{"formula": "pseudomorphic Fe overlayer on Pt(100)", "xc": "DFT (PBEsol)", "remark": "the same calculation in r2SCAN+rVV10 missed its lab check on wetting", "film growth energy per atom for ML 1 with unstrained bulk metal as the reference (negative sign = wetting) [eV]": 0.10, "ΔE per atom for adding monolayer 2 from unstrained bulk metal [eV]": 0.11, "ΔE per atom for adding monolayer 3 from unstrained bulk metal [eV]": -0.03, "γ(1 ML/substrate) − γ(bare substrate), with μ_metal = E_bulk [J m-2]": 0.21, "energy released per atom on forming the first monolayer from free gas-phase atoms (positive if exothermic) [eV]": 5.56, "E_buried − E_overlayer per film atom, for the first monolayer under the top substrate layer [eV]": -0.85}